Computed values

We ran PET-OMat-S (machine-learned potential) on TaNb2AsO10 (space group Pm) and found that its average volume per atom is 16.6 Å³ per atom.

When Li₂NbBiO₆ (space group R3, No. 146) ((0001)-plane biaxial strain: +3.6%) is calculated with MACE-MPA-0 (machine-learned potential), the average volume per atom is 13.2 Å³ per atom.

When HfSSe (space group R3m, No. 160) ([11̄00] axis strained uniaxially by -2.4%) is calculated with r²SCAN+D3(BJ), the average volume per atom is 23.2 Å³ per atom.

When InGa₂P₃ (space group P3m1, No. 156) is calculated with PW91, the average volume per atom is 23.0 Å³ per atom.